Calculated properties

| Formula | Space group | Case | Functional | Remark | Result |
|---|---|---|---|---|---|
| Zn3HgSe4 | Pmm2 | Pm order | SevenNet-0 (machine-learned potential) | - | energy relative to the Pmm2 order 0.000 meV/atom |
| SrNi3O4 | #223 | - | CHGNet 0.3.0 (machine-learned potential) | - | shear modulus (Hill average) 51.04 GPa; Young's modulus (Hill average) 136.0 GPa; elastic constant C11 218.0 GPa; elastic constant C12 93.96 GPa; elastic constant C44 44.79 GPa; Poisson's ratio (Hill average) 0.333 |
| Zr2CrAg | #123 | - | MACE-MPA-0 (machine-learned potential) | doubtful: it relaxed to a cell whose proportions differ from the given one's by over 8% | shear modulus (Hill average) 33.47 GPa; Young's modulus (Hill average) 89.46 GPa; elastic constant C11 156.2 GPa; elastic constant C12 46.41 GPa; elastic constant C13 72.25 GPa; elastic constant C33 125.0 GPa |
| Pb3Si13 | #160 | at 2 GPa | PBEsol | - | volume 22.4 Å³/atom |